optB88-vdW//rev-vdW-DF2 predicts that Ru(dmbd)(CO)3 adsorbed on Ru(0001) precovered with 7.5 O per nm² (1.59 nm² cell, dmbd: 2,3-dimethylbutadiene) (remark: the same calculation in rev-vdW-DF2 missed its lab check on clean surfaces; an adsorbed state may be short-lived; a ligand is bound by another atom than usual) has a shift in adsorption energy vs. the clean surface (positive if weaker) of 1.31 eV.